* PoSbBr (P3m1): r²SCAN+D3(BJ) electron effective mass 0.11 m_e
* L12 Ni₃Cr, neutral Cr on the Ni site, supercell of 32 atoms: GGA-PBEsol (remark: doubtful) mean outward shift of the defect site's first shell of neighbours 0.004 Å, largest shift of a host atom 0.033 Å
* TiV2C2 (R-3m): MACE-MPA-0 (machine-learned potential) formation energy -0.65 eV/atom
* Au₂CuRuLa₄ (Pmm2): HSE volume 26.5 Å³/atom
* Zn₆S₅Te (R3), Cl replacing S (site 3 of 3), 1-in-20 replacement: GGA-PBEsol calculated widest gap near the Fermi level 1.700 eV, calculated gap between filled and empty levels 0.000 eV
* tistarite (dititanium trioxide): MS0 density of states within about 0.4 eV of the Fermi level 0.436 states/eV per atom
* ZnLaSi (P6₃/mmc), In replacing Zn, 1-in-12 replacement: SG4 (remark: doubtful: it includes the strain energy of another functional's geometry) substitution energy 0.22 eV
* SnCu₃, slab cut parallel to the (0001) plane, thickness ≈ 8 Å: AM05 density of states within about 0.2 eV of the Fermi level 0.289 states/eV per atom
* (110) VHf₂C₃ surface (I4/mmm), 9.0-Å-thick slab: r²SCAN+SOC surface energy 1.40 J/m2
* InMgSiN₃ (Cc), Al replacing Si, 1-in-8 replacement: r²SCAN lattice constant a 9.926 Å, lattice constant b 5.730 Å, lattice constant c 5.132 Å, mean distance from the doped site to its 4 nearest neighbours 1.864 Å, change in volume per atom 0.873 %
* Cd2ZnSSe2 (Cmc21), (110) surface, 6.2 Å film: r²SCAN calculated band gap 2.09 eV
* Cs3KSc2In2O8 (C2/m): SevenNet-l3i5 (machine-learned potential) shear modulus (Hill average) 41.80 GPa, Young's modulus (Hill average) 107.6 GPa, highest zone-centre vibration of the computed cell 486.1 cm⁻¹, energy of mixing from K2ScInO4 and Cs2ScInO4 in the P2/m structure 14.78 meV/atom, Poisson's ratio (Hill average) 0.287, longitudinal speed of sound in a polycrystal 5.017 km/s
* barium vanadium trisulfide (Cmc2₁): r²SCAN (remark: doubtful: this method may have relaxed the cell to another structure than the given one) formation energy -1.69 eV/atom
* Al₄CuPt₃Ca₂ (P4̄m2): HSEsol density of states within about 0.4 eV of the Fermi level 0.407 states/eV per atom
* ZnCd₅S₄Se₂ (P1), Br replacing S (site 1 of 4), 1-in-8 replacement: GGA-PBEsol substitution energy 0.86 eV
* WSn3S4Se4 (R3m), neutral Sn vacancy, 48-atom cell, from the pure elements: HSE (remark: doubtful: it includes the strain energy of another functional's geometry) formation energy 1.85 eV